Calculated properties

Formula & Space group & Method & Remark & Energy of formation [eV per atom] & observed \\
\hline
RuMoP & P-62m & DFT-PBE & - & -0.50 & - \\
Bi$_{2}$Sb$_{2}$S$_{3}$Te$_{3}$ & Cm & r2SCAN+D3(BJ) & doubtful: it includes the strain energy of another functional's geometry & -0.24 & - \\
PbSnGe$_{2}$ & P3m1 & PBE+D3 & - & 0.17 & - \\
TaVN2 & Imm2 & DFT-PBEsol & - & -1.36 & - \\
CdSiAs$_{2}$ (cadmium silicon arsenide) & R3m & MACE-MPA-0 (machine-learned potential) & - & 0.02 & CdSiAs2 (I-42d): formation enthalpy = -74.5 kJ/mol \\
NbTaP$_{2}$ & Pc & DFT-PBEsol & - & -1.07 & - \\
GeSSe & P3m1 & r2SCAN+D3(BJ) & - & -0.26 & - \\
GeCSi$_{10}$ & Cm & SCAN & doubtful: it includes the strain energy of another functional's geometry & 0.17 & - \\
HgCd$_{2}$SeTe$_{2}$ & Imm2 & DFT-r2SCAN & doubtful: it includes the strain energy of another functional's geometry & -0.47 & - \\
TiZrSi$_{2}$ & Pmn2$_{1}$ & rev-vdW-DF2 & doubtful: it includes the strain energy of another functional's geometry & -0.84 & - \\
SnGe$_{4}$Si & P3m1 & DFT-PBE & - & 0.07 & - \\
ZrSiS (zirconium silicon sulfide) & P4/nmm & DFT (LDA) & - & -1.43 & - \\